DFT results

| compound | system | method | remark | +3/+2 trap level above the valence band edge of amorphous InGa<sub>3</sub>Zn<sub>2</sub>O<sub>8</sub> [eV] |
|---|---|---|---|---|
| interstitial Ga near the interface of amorphous Al2O3 on amorphous InGa3Zn2O8 | 1.3 Å into the amorphous InGa3Zn2O8 from interface 1, bonded to 4 O at charge +3, bonded to 1 Ga + 3 O at charge +1 | TASK | one site in one model; one charge is only metastable; includes a wider rearrangement of the stack; the defect moves or rebonds away from this site; not converged with the cell's size; an unsure charge correction; the same calculation in HSE06 missed its lab check | 3.69 |